Simulation summary

- iridium (space group Fm-3m), free-standing 1.09 nm thick (110) film, 8 atomic layers, with 9.5 H atoms/nm² adsorbed in an ordered layer on the top face, 300 K, current along [1-10]: DFT (r2SCAN) (remark: not checked against measurements) ballistic conductance per width 22.9 G₀/nm, ballistic conductance per cross-sectional area 1.63 ×10¹⁵ S/m², ratio to the bulk's ballistic conductance per area 0.810, ratio to the bulk's conductivity (at the same constant relaxation time) 0.540